Simulation summary

HfCrGa5 (P4/mmm)
functional: r²SCAN + spin-orbit coupling
magnetocrystalline anisotropy K: -0.32 MJ/m³
E_MCA: -0.23 meV per magnetic atom

AgKSeF6 (P312)
functional: r2SCAN meta-GGA
number of electrons in occupied 2p states per F atom: 5.5
centre of gravity of the occupied F 2p states with respect to the top of the valence band: -3.77 eV

Cs3Ca2I7 (cesium calcium iodide) (I4/mmm)
functional: r²SCAN + spin-orbit coupling
spin splitting of the valence band: 0.00 meV
spin-splitting coefficient αVB: 0.00 eV Å
SOC-induced conduction-band spin splitting: 0.00 meV
conduction-band spin-splitting coefficient α: 0.00 eV Å

Ca2RhGe2 (calcium rhodium germanide) (P4/mbm)
functional: r2SCAN meta-GGA
intensity reflection coefficient at 450 nm: 53 %
intensity reflection coefficient at 550 nm: 50 %
intensity reflection coefficient at 633 nm: 50 %
intensity reflection coefficient at 650 nm: 50 %

Co3(AsO4)2 (cobalt arsenate) (P21/c)
functional: r²SCAN+U
average Bader volume per Co atom: 10.0 Å^3
average Bader volume per As atom: 7.6 Å^3
average Bader volume per O atom: 13.7 Å^3

Ba4SrPu3O12 (barium strontium plutonium oxide) (Im-3m)
functional: r2SCAN meta-GGA
density of states at the Fermi level with spin-orbit coupling: 0.68 per eV per atom

MgZr2Al2 intermetallic (P4/mbm)
functional: r2SCAN meta-GGA
PDOS(EF) of zirconium 4d orbitals per eV per atom of Zr: 0.51
PDOS(EF) of aluminum 3p orbitals per eV per atom of Al: 0.092

KSrVSe4 (potassium strontium vanadium selenide) (P21/m)
functional: r²SCAN+rVV10
energy above the hull (EAH): 0.0 meV per atom
cohesive energy per atom: 4.07 eV/atom
mass density: 4.03 g/cm^3

GdYI6 (C2)
functional: r²SCAN+rVV10
Vzz at the Gd nucleus: 0.125 ×10²¹ V/m²
η of the EFG at Gd: 0.61
Gd quadrupolar coupling constant CQ (absolute value): 3.83 MHz
position of the highest-frequency peak in the gadolinium NQR spectrum: 2.03 MHz
Vzz at the Y nucleus: -0.30 ×10²¹ V/m²
η of the EFG at Y: 0.13

B3 beryllium selenide
functional: GW (G₀W₀@r²SCAN)
calculated min. direct gap: 6.06 eV
renormalisation factor Z at the valence-band maximum: 0.81
quasi-particle pole strength at the conduction band bottom: 0.83
calculated electronic band gap Eg with SOC included: 4.14 eV
calculated direct band gap with SOC: 5.92 eV
observed: smallest direct gap 5.5 eV (zincblende, direct gap at zone centre), band gap 4.3 eV (adamantine, 300 K)

RbNp2Cl11 (rubidium neptunium chloride) (Ibam)
functional: r²SCAN+U
number of electrons in occupied 4p states per Rb atom: 6.0
centre of gravity of the occupied Rb 4p states with respect to the top of the valence band: -9.16 eV
number of electrons in occupied 6d states per Np atom: 2.4
number of electrons in occupied 5f states per Np atom: 3.7
centre of gravity of the occupied Np 5f states with respect to the top of the valence band: -1.32 eV
number of electrons in occupied 3p states per Cl atom: 5.2

AsTe (C2)
functional: r²SCAN+rVV10
hole density-of-states effective mass: 1.1 m0
valence band effective density of states Nv at 300 K: 2.7e+19 per cm³
splitting of the top two valence bands: 0.26 eV

UMo5O16 (P2)
functional: r²SCAN+U
K/μ: 2.00
longitudinal speed of sound: 6.15 km s⁻¹
transverse acoustic velocity: 3.36 km s⁻¹
Debye velocity: 3.75 km s⁻¹
Debye temperature: 471 K
minimum lattice thermal conductivity κ_min: 1.3 W m-1 K-1

Ba2In3Sn intermetallic (Pmm2)
functional: r2SCAN meta-GGA
plasma energy: 2.50 eV
rms Fermi velocity ⟨v_F²⟩^(1/2): 4.69 ×10⁵ m/s
ρ0 × λ: 38.2 ×10⁻¹⁶ Ω m²
min. plasma freq.: 2.37 eV
max. plasma freq.: 2.56 eV
ρλ product along the best axis: 34.9 ×10⁻¹⁶ Ω m²

Ca5CdSe6 (C2/m)
functional: r²SCAN+rVV10
splitting of the top two valence bands: 0.00 eV

KCd2Zn2P3 (potassium cadmium zinc phosphide) (R-3m)
functional: r2SCAN meta-GGA
position of the reflectivity dip: 620 nm
reflectance at the dip: 31 %

PdTa2Se4S2 (C2/m)
functional: r²SCAN+rVV10
real relative permittivity (n² − k²) at 633 nm: 13
imaginary dielectric function ε2(633 nm): 6.7

Rb2CuRhF6 (rubidium copper rhodium fluoride) (Fm-3m)
functional: HSE06 hybrid DFT
calculated min. direct gap: 1.90 eV
calculated electronic band gap Eg with SOC included: 1.64 eV

Tl2SeOF4 (Cmcm)
functional: r²SCAN+rVV10
mean net atomic charge of Tl from Bader analysis: 0.89 e
mean net atomic charge of Se from Bader analysis: 2.21 e
mean net atomic charge of O from Bader analysis: -1.09 e
mean net atomic charge of F from Bader analysis: -0.72 e

BiMg2O4 (C2/m)
functional: r2SCAN meta-GGA
Im ε_inter at ħω = 3 eV: 2.2
Im ε_inter at ħω = 5 eV: 1.6

Ca8P5Cl (I-4)
functional: r2SCAN meta-GGA
CBM effective mass: 1.20 m0

CsTl2NbO4 (cesium thallium niobium oxide) (Pmn21)
functional: r²SCAN+rVV10
calculated VBM–CBM gap: 2.42 eV

LaPdAl11 intermetallic (C2/m)
functional: r2SCAN meta-GGA
Im ε_inter at ħω = 0.5 eV: 159
Im ε_inter at ħω = 0.75 eV: 111
Im ε_inter at ħω = 1 eV: 82
Im ε_inter at ħω = 1.25 eV: 61
Im ε_inter at ħω = 1.5 eV: 44
Im ε_inter at ħω = 2 eV: 27

Y4SbAs2Se (P2/m)
functional: r²SCAN+rVV10
σ_abs/V for a small spherical nanoparticle in water at λ = 400–700 nm: 10 μm²/μm³
σ_abs/V for a small spherical nanoparticle in water at λ = 700–1350 nm: 11 μm²/μm³